Simulation summary

RbAlS2 in Ama2; HSE; formation enthalpy: -1.42 eV atom⁻¹
TiPtNiGa in F-43m; RPA@r²SCAN; formation enthalpy: -0.69 eV atom⁻¹